* monoclinic HfO₂, B interstitial defect, charge -1: DFT-r2SCAN Bader effective charge of an individual O atom at a distance of 2.8 Å from the defect center -1.36 e, O QTAIM charge (single atom, 2.9 Å from the defect centre, lower-valued of 2 site types there) -1.35 e, Bader charge of one O atom 2.9 Å from the defect center (higher value of the 2 types at that distance) -1.29 e, mean Bader charge on 2 O atoms at 3.0 Å from the defect centre -1.35 e, mean Bader charge on 2 Hf atoms at 3.1 Å from the defect centre 2.63 e, Bader effective charge of an individual O atom at a distance of 3.2 Å from the defect center -1.30 e
* alpha-Al₂O₃ [R3̄c, No. 167], Rh interstitial defect, charge -1, atom: O with 4 Al at 1.85 to 2.33 Å, 1 Rh at 2.00 Å and 2 O at 2.17 to 2.34 Å, part of the defect: DFT-r2SCAN QTAIM atomic charge of O in the ground state -1.50 e, Bader charge difference Δq of O (defective minus pristine crystal) 0.17 e
* (101) face of alpha-cristobalite SiO₂ carrying 4.9 hydroxyls per square nanometre as single silanols, surface O atom (bonded to Si, and to Si of the adsorbate; 0.1 Å above the adsorbate-free surface's top heavy atom) beside the adsorbed product of the step O-SiMe2(NMe2)* + H → O-SiMe(NMe2)* + CH4 (earlier: SiMe2(NMe2)2 binds at O-H and loses NMe2 as HNMe2), coverage 0.61 per nm²: r2SCAN on r2SCAN+rVV10 geometries (remark: the product may have lower forms) atoms-in-molecules (AIM) charge on O in the ground state -1.63 e, Bader atomic charge q(O) in the core-hole final state, hole charge counted -0.93 e